## Au$_2$CuSn$_4$ (C2/m, No. 12)
PET-OMAD-S (machine-learned potential) results
heat of formation: -0.13 eV/atom

## CaBi2O6 (P-31m)
hybrid DFT (HSE06) results
m$_e$*: 0.37 mₑ

## SiSe (silicon monoselenide) (F$\bar{4}$3m, No. 216)
hybrid DFT (HSE06) results
remark: doubtful: it includes the strain energy of another functional's geometry
heat of formation: 0.55 eV/atom

## PSeO (I4/mmm, No. 139)
mBEEF results
cell volume per atom: 14.9 Å³ per atom

## Ba5TaSb3O15 (P3m1), on the lattice of Sr5TaSb3O15
DFT-PBEsol results
m$_e$*: 0.44 mₑ

## ScNaSnS$_4$ (Imma, No. 74)
PET-OMat-S (machine-learned potential) results
bulk modulus: 50 GPa

## V$_5$CuOs$_4$ (P4/mmm, No. 123)
PET-OMat-S (machine-learned potential) results
bulk modulus: 242 GPa

## C$_3$H$_6$NSb (C2/c, No. 15), at 4 GPa
HSE06+D3(BJ) results
computed minimum direct band gap: 4.107 eV